First-principles data

Formula & Symmetry & Case & Functional & Remark & Result \\
\hline
Al$_2$Ge & P$\bar{3}$m1 & - & SCAN & - & mean density of states in a window of roughly ±0.2 eV centred on E$_F$ 0.406 states/eV per atom \\
AgCuO & Cmcm & (100) plane strained biaxially by +3% & GLLB-SC & doubtful & electron band mass 2.09 m0 \\
MnFe2Pt & P3m1 & on the lattice of MnFe2Co & WC & doubtful & mean density of states in a window of roughly ±0.2 eV centred on E$_F$ 0.988 states/eV per atom; mean Fermi velocity ⟨v$_F$⟩ 3.522 10⁵ m/s \\
CN$_8$Si$_5$ & R$\bar{3}$m & - & MACE-MPA-0 (machine-learned potential) & - & K$_0$ 295 GPa \\